At the DD-RSH-CAM level, an iron interstitial (Fe_i) in bixbyite Dy2O3 (remark: a lower state may be missing; this method missed its lab check) shows a lowest stable charge state q of -1 e. According to HSE06 hybrid DFT, substitutional platinum on the molybdenum site (PtMo) in 2H-MoTe2 (remark: a charge may not be stable) has a lowest stable charge state q of -2 e. According to DD-RSH-CAM, Ag on Si's site in Si2CN4 (Aea2) (remark: a further charge may be stable) has a lowest stable charge state q of -3 e. According to DD-RSH-CAM, a tantalum interstitial (Ta_i) in baddeleyite (ZrO2) (remark: a lower state may be missing; a further charge may be stable; this method missed its lab check) has a lowest stable charge state q of -1 e.